hybrid DFT (HSE06) gives Zr2B3 in Cmcm an enthalpy of formation of -0.98 eV/atom. DFT-PBEsol gives monoclinic FeCo3Pt3 in Cm an enthalpy of formation of -0.06 eV/atom. RPA@r²SCAN gives BaRhO6I in P312 an enthalpy of formation of -1.27 eV/atom. hybrid DFT (HSE06) gives rhombohedral MgTa2Pt4Zn in R-3m (remark: doubtful: it includes the strain energy of another functional's geometry) an enthalpy of formation of -0.68 eV/atom. DFT (r2SCAN) gives orthorhombic MnFe8Pt2Ni in Pmm2 (remark: doubtful: it includes the strain energy of another functional's geometry) an enthalpy of formation of -0.01 eV/atom. PET-OMat-S+D3(BJ) (machine-learned potential) predicts that trigonal Sr2SI2 in P-3m1 has an enthalpy of formation of -2.11 eV/atom. DFT (r2SCAN) gives orthorhombic Ba2Ca2ZnCd in Amm2 an enthalpy of formation of -0.17 eV/atom. PET-OMat-S (machine-learned potential) gives Mo4ZrSTe9 in Cm (remark: doubtful: it includes the strain energy of another functional's geometry) an enthalpy of formation of -0.38 eV/atom. hybrid DFT (HSE06) gives trigonal Nb2Ti3S2Se8 in P3m1 (remark: doubtful: it includes the strain energy of another functional's geometry) an enthalpy of formation of -1.17 eV/atom. DFT (r2SCAN) gives Ba2ScBiO6 in Fm-3m an enthalpy of formation of -2.71 eV/atom. PET-OMAD-S (machine-learned potential) predicts that tetragonal AlTi4Mo5 in P4/mmm has an enthalpy of formation of -0.05 eV/atom. DFT (r2SCAN) predicts that orthorhombic Al7N3P3As in Imm2 has an enthalpy of formation of -0.85 eV/atom. DFT-PBEsol predicts that CdHf2Mo in P4/mmm has an enthalpy of formation of -0.13 eV/atom. DFT-PBEsol predicts that ZrTiMn2Co2 in Pc has an enthalpy of formation of -0.30 eV/atom. DFT (r2SCAN) predicts that monoclinic Na3Mn2AsO6 in C2/m has an enthalpy of formation of -1.85 eV/atom. hybrid DFT (HSE06) gives Cd3HgS3Se in P4/mmm (remark: doubtful: it includes the strain energy of another functional's geometry) an enthalpy of formation of -0.44 eV/atom.